Relaxed structures from a DFT study of the reaction Ni(tmeda)Cl2* → Ni(CH3N(CH3)CH2CHN(CH3)CH3)Cl2* + H* on Al/Ni-terminated NiAl(110) precovered with 3.0 CH3CH(CH2)CH3 per nm²

They can include metastable forms and reference structures, such as a clean host or a free molecule. Learned potentials proposed many of the starting structures, and made any amorphous part.

A slab (Al56C20H45Ni56), relaxed in rev-vdW-DF2 with the first 56 atoms held:
177
Lattice="14.112 0 0 -4.704 11.6418 0 0 0 25" pbc="T T F"
Ni 0 0 6
Ni 7.056 0 6
Al 4.704 0.832 6
Al 11.76 0.832 6
Ni 2.352 1.663 6
Ni 9.408 1.663 6
Al 0 2.495 6
Al 7.056 2.495 6
Ni 4.704 3.326 6
Ni 11.76 3.326 6
Al 2.352 4.158 6
Al 9.408 4.158 6
Ni 0 4.989 6
Ni 7.056 4.989 6
Al -2.352 5.821 6
Al 4.704 5.821 6
Ni 2.352 6.652 6
Ni 9.408 6.652 6
Al 0 7.484 6
Al 7.056 7.484 6
Ni -2.352 8.316 6
Ni 4.704 8.316 6
Al 2.352 9.147 6
Al 9.408 9.147 6
Ni 0 9.979 6
Ni 7.056 9.979 6
Al -2.352 10.81 6
Al 4.704 10.81 6
Ni 3.528 0 8.037
Ni 10.584 0 8.037
Al 1.176 0.832 8.037
Al 8.232 0.832 8.037
Ni 5.88 1.663 8.037
Ni 12.936 1.663 8.037
Al 3.528 2.495 8.037
Al 10.584 2.495 8.037
Ni 1.176 3.326 8.037
Ni 8.232 3.326 8.037
Al -1.176 4.158 8.037
Al 5.88 4.158 8.037
Ni 3.528 4.989 8.037
Ni 10.584 4.989 8.037
Al 1.176 5.821 8.037
Al 8.232 5.821 8.037
Ni -1.176 6.652 8.037
Ni 5.88 6.652 8.037
Al 3.528 7.484 8.037
Al 10.584 7.484 8.037
Ni 1.176 8.316 8.037
Ni 8.232 8.316 8.037
Al -1.176 9.147 8.037
Al 5.88 9.147 8.037
Ni -3.528 9.979 8.037
Ni 3.528 9.979 8.037
Al 1.176 10.81 8.037
Al 8.232 10.81 8.037
Ni 0.02 0.003 10.021
Al 11.776 0.839 10.035
Ni 2.373 1.631 10.031
Ni 9.393 1.655 10.043
Ni 4.694 3.276 10.03
Al 2.359 4.132 10.034
Al 9.43 4.148 10.005
Ni 2.359 6.641 10.026
Al 9.439 9.158 10.025
Ni 0.003 9.916 10.039
Al 4.721 0.801 10.09
Al 7.046 2.449 10.063
Al 0.021 2.48 10.061
Ni 11.8 3.347 10.083
Ni -0.017 4.962 10.101
Ni 7.09 4.988 10.062
Al -2.338 5.816 10.083
Al 4.725 5.817 10.064
Ni 9.394 6.645 10.057
Al 0.018 7.454 10.143
Al 7.059 7.472 10.096
Ni -2.317 8.283 10.056
Ni 4.756 8.316 10.13
Al 2.343 9.094 10.086
Ni 7.039 9.963 10.102
Al -2.337 10.791 10.059
Al 4.72 10.798 10.059
Ni 2.371 11.609 10.057
Ni 10.607 0.037 11.941
Ni 8.293 3.362 11.881
Ni 10.487 4.965 11.944
Ni 8.298 8.403 11.919
Ni 3.564 9.961 11.935
Ni 12.952 1.656 11.976
Ni 1.213 3.287 11.963
Al 5.853 4.125 12.018
Ni 3.537 4.927 11.954
Ni -3.511 9.977 11.983
Ni -1.176 11.584 12.001
Ni 5.889 1.619 12.084
Al 10.603 2.477 12.144
Al 1.249 5.773 12.095
Ni -1.212 6.588 12.096
Ni 5.882 6.652 12.06
Al 3.549 7.448 12.135
Al 10.564 7.497 12.126
Al 1.166 10.734 12.065
Al 8.274 10.855 12.138
Al 1.194 0.815 12.204
Al 3.525 2.447 12.189
Al -1.188 9.118 12.17
Al 8.261 0.787 12.251
Al -1.141 4.095 12.305
Al 8.216 5.802 12.292
Ni 1.217 8.233 12.282
Al 5.921 9.238 12.573
C 7.197 1.474 13.937
H 6.141 1.891 13.885
H -1.14 6.41 13.945
H 6.053 6.786 13.864
C -1.265 5.283 14.019
C 7.018 6.192 13.967
H 7.768 2.358 14.264
H 6.452 4.112 14.319
H 10.718 5.029 14.328
C 1.225 8.298 14.328
H -0.334 4.989 14.536
H 7.64 6.934 14.487
H 8.734 8.682 14.481
H 1.269 9.379 14.531
H 3.264 7.55 14.644
C 6.025 9.459 14.634
H 2.618 11.04 14.605
H 1.822 5.511 14.698
H 0.228 7.967 14.665
H 7.609 10.938 14.678
H 5.15 10.109 14.809
H 11.835 2.857 14.922
C 6.705 5.019 14.917
C 11.639 5.041 14.95
C 7.195 0.404 15.059
H 8.779 4.375 15.135
H 5.786 8.492 15.114
H 5.019 0.204 15.166
H 4.604 5.51 15.151
C 2.297 7.598 15.193
C 7.263 10.084 15.304
H 9.322 0.707 15.406
H -2.768 7.146 15.462
C 8.432 9.112 15.452
C 11.756 3.685 15.647
C 1.901 6.175 15.576
C 5.874 0.409 15.832
C 7.925 4.67 15.765
C 5.483 5.318 15.785
H 9.318 9.619 15.867
C 8.385 0.647 15.983
C 11.498 6.177 15.967
H 0.927 6.181 16.093
H 8.164 8.287 16.135
H 2.946 9.416 16.219
H 5.707 1.396 16.298
H 10.885 3.492 16.293
H -1.451 3.654 16.279
H 2.64 5.721 16.253
H 8.231 5.544 16.363
H 5.658 6.209 16.413
H 8.262 1.6 16.523
H 7.704 3.846 16.46
H 5.246 4.472 16.45
C 2.564 8.415 16.465
H 10.645 6.008 16.643
H -1.704 6.259 16.585
H 1.17 11.292 16.631
H 6.191 11.475 16.62
C 6.929 10.666 16.686
H 3.786 11.488 16.73
H 1.635 8.535 17.048
H 3.308 7.916 17.107
H 7.833 11.07 17.169
H 6.516 9.882 17.343
